Calculated properties

metal-insulator-metal stack (amorphous HfO2, TiN(001) electrodes, O excess of 5.2 atoms/nm²), Ti atom (bonded to 1 O at 1.80 Å and 5 N at 2.09 to 2.24 Å; bonded to the added O; in the electrode's outer plane) at interstitial O (1.8 Å into the amorphous HfO2 from the electrode's outer plane) in a stack by LAK ΔSCF on r2SCAN geometries (remark: atoms' shifts narrowly missed their lab check; one small model of the interface; the stack has a lower, rebuilt form; includes a wider rearrangement of the stack; atoms move off their sites) → Ti 2p core-level shift relative to the same atom in the defect-free structure 0.00 eV
bare Mo(110), band of the symmetric C-H stretch of CH3 bonded to C (one mode per cell) at the reacting site after the step EtSH → SEt* + H* (EtSH dissociates at a bond to H), 1.1 nm² cell by PBEsol (remark: not checked against measurements; the product may have lower forms) → absolute IR intensity A per cell (E-field perpendicular to the surface) 3.3 km/mol